Calculated properties

r-BN in R3m, sheet, 3 layers by PBE0@PBE (remark: doubtful) → CBM depth below vacuum 0.47 eV [lab value: BN (cubic, F-43m): electron affinity = -0.3 eV]
Ag3AsO4 in P-43n, no. 218 by PBEsol+D3(BJ) (remark: doubtful: it includes the strain energy of another functional's geometry) → formation enthalpy -0.52 eV/atom [lab value: formation enthalpy = -634 kJ/mol (cubic, 298 K)]
ordered Sn0.5Ge0.25Si1.25C in Pm, no. 6 by PBE → average DOS within approximately ±0.4 eV of the Fermi level 0.202 states/eV per atom
ordered Ge0.5Si2.5N4 in Pm, no. 6, S replacing N (site 7 of 8), substitution level 1/16 by PBEsol → unit-cell parameter a 7.829 Å, unit-cell edge length b 2.980 Å, unit-cell parameter c 7.916 Å, average of the 3 shortest interatomic distances from the doping site 2.156 Å, ΔV_atom/V_atom 4.705 %
WMoO6 in Pm, sheet, 1 layer by rev-vdW-DF2 → calculated energy gap 1.16 eV
iron selenide (FeSe) in P4/nmm, no. 129 by LDA (remark: doubtful: it includes the strain energy of another functional's geometry) → formation enthalpy -0.34 eV/atom [lab value: formation enthalpy = -75.3 kJ/mol (298 K)]
ZrSnTe4 in P2/m, sheet, 2 layers by PBE+D3(BJ) → average distance from each atom to its closest neighbor 2.901 Å, thickness t measured between outermost atomic centres 10.24 Å, average spacing between adjacent layers 6.618 Å
CrCuAsBr(11-20) in R3m, no. 160, 7.4 Å thick film by PBE → VBM depth below vacuum 4.78 eV